DFT results

When vanadium replacing Ti in L12 TiPd3 [Pm-3m, no. 221] (on 1 of 8 sublattice sites) is calculated with TM (remark: doubtful), the mean density of states in a window of roughly ±0.4 eV centred on E_F is 0.368 states/eV per atom and the M_tot per cell is 1.964 μB. When a neutral Si-on-Te antisite defect (site 2 of 2) in monoclinic Y6SiTe3S2 [C2/m, no. 12] (36-atom supercell) is calculated with GGA-PBEsol, the mean density of states in a window of roughly ±0.4 eV centred on E_F is 0.354 states/eV per atom. When Cl replacing Br in orthorhombic TiOBr [Pmmn, no. 59] (on 1 of 8 sublattice sites) is calculated with LDA (remark: doubtful: the average over energy may be far from the value at the Fermi level itself, and can even change the other way), the mean density of states in a window of roughly ±0.4 eV centred on E_F is 0.522 states/eV per atom. We ran TASK on a neutral S interstitial in orthorhombic Zr3AlS [Cmcm, no. 63] (30-atom supercell) and found that its mean density of states in a window of roughly ±0.4 eV centred on E_F is 0.465 states/eV per atom. When triclinic ordered HfTa1.5Nb0.5C3 [P-1, no. 2] is calculated with MS-B86bl, the mean density of states in a window of roughly ±0.4 eV centred on E_F is 0.280 states/eV per atom. When Mg3Y3PtCu2 [P-62m] is calculated with MS-B86bl, the mean density of states in a window of roughly ±0.4 eV centred on E_F is 0.884 states/eV per atom. We ran r²SCAN on trigonal Y3IrPtAgIn3 [P3, no. 143] and found that its mean density of states in a window of roughly ±0.4 eV centred on E_F is 0.527 states/eV per atom. When tetragonal ordered Hf1.5Zr0.5Rh [P4mm, no. 99] is calculated with r²SCAN, the mean density of states in a window of roughly ±0.4 eV centred on E_F is 0.727 states/eV per atom.